Compound & Symmetry & Case & Method & Remark & Substitution energy [eV] \\
\hline
Ta2N & P-31m & F substituting for N (site 1 of 2), 1 in 9 & r²SCAN+SOC & - & 3.0 \\
Ca2AgAl7 & P-4m2, tetragonal & copper dopant on a silver site (Cu_Ag), 1 in 4 & r²SCAN+SOC & doubtful: it includes the strain energy of another functional's geometry & 0.1 \\
MgZn5SeTe5 & P3m1, trigonal & antimony dopant on a magnesium site (Sb_Mg), 1 in 4 & r²SCAN+D3(BJ) & doubtful: it includes the strain energy of another functional's geometry & 4.4 \\
Nb4WC2N3 & P-6m2, hexagonal & bismuth dopant on a tungsten site (Bi_W), 1 in 4 & PBEsol & - & 6.2 \\
Pt7Cu2 & P-31m, trigonal & silver dopant on a copper site (Ag_Cu), 1 in 6 & TM & doubtful: it includes the strain energy of another functional's geometry & 0.5 \\
stannite copper cadmium germanium selenide & I-42m, tetragonal & silver dopant on a cadmium site (Ag_Cd), 1 in 5 & PET-OMat-S (machine-learned potential) & - & 0.7 \\
β′-Mg9Si5 & - & indium dopant on a magnesium site (In_Mg) (4-fold site), 1 in 18 & r²SCAN & - & 0.9 \\
LaScCu4 & Cmmm, orthorhombic & cobalt dopant on a copper site (Co_Cu), 1 in 16 & HSE06 & - & 1.0 \\
SiBiSe3 & R-3, rhombohedral & indium dopant on a silicon site (In_Si), 1 in 6 & rVV10 & - & 0.7 \\
Rb2SrCaAs2 & P-4m2, tetragonal & sulfur dopant on an arsenic site (S_As), 1 in 8 & HSE06 & doubtful: it includes the strain energy of another functional's geometry & -0.5 \\
LaAuS2 & Pbcm, orthorhombic & yttrium dopant on a lanthanum site (Y_La), 1 in 8 & SevenNet-l3i5 (machine-learned potential) & - & 0.6 \\
Cs2Sr2AsBi & P4mm, tetragonal & germanium dopant on a bismuth site (Ge_Bi), 1 in 4 & HSE06 & - & 2.2 \\